[MACE-MPA-0 (machine-learned potential)] Sr₂TiIrS₆ [I4/m, tetragonal]: bulk modulus K = 80 GPa
[PET-OMAD-S (machine-learned potential)] HfTiWSi6 [P2]: bulk modulus K = 161 GPa
[PET-MAD-S 1.6 (machine-learned potential)] Sc2InAl2N5 [R-3m]: bulk modulus K = 221 GPa
[PET-MAD-S 1.6 (machine-learned potential)] TaSi₃C₂Ge₂ [P3m1, trigonal]: bulk modulus K = 122 GPa
[MACE-MPA-0 (machine-learned potential)] Bi₂FeAlO₆ [C2/m, monoclinic]: bulk modulus K = 110 GPa
[MACE-MPA-0 (machine-learned potential)] CsNdNi₄As₄ [C2/m, monoclinic]: bulk modulus K = 56 GPa
[PET-OMat-S (machine-learned potential)] YNi2P2C [I4/mmm]: bulk modulus K = 161 GPa
[GGA-PBEsol] cesium tin(IV) iodide double perovskite: bulk modulus K = 11 GPa
[GGA-PBE] ordered Sn₀.₂Si₀.₈C [I-4m2, tetragonal]: bulk modulus K = 191 GPa
[MACE-MPA-0 (machine-learned potential)] Ga3LuO6 [R3]: bulk modulus K = 175 GPa
[PET-OMat-S (machine-learned potential)] ordered Hf₀.₅Zr₀.₅N [P-3m1, trigonal], P-3m1-ordered, unlike-pair fraction 38%: bulk modulus K = 237 GPa
[MACE-MPA-0 (machine-learned potential)] Mg₃Al₂SnO₈ [Cm, monoclinic]: bulk modulus K = 161 GPa
[GGA-PBE] Sn₃STe₂ [P-3m1, trigonal], in the unit cell of Pb₃STe₂: bulk modulus K = 31 GPa
[LAK] α-tantalum: bulk modulus K = 192 GPa [measured: bulk modulus 200 GPa (300 K)]
[PET-OMat-S (machine-learned potential)] Ge₅Si₇ [Cm, monoclinic]: bulk modulus K = 73 GPa
[MACE-MPA-0+D3(BJ) (machine-learned potential)] ordered In₀.₄Ga₀.₄Al₀.₂Sb [R3m, rhombohedral]: bulk modulus K = 50 GPa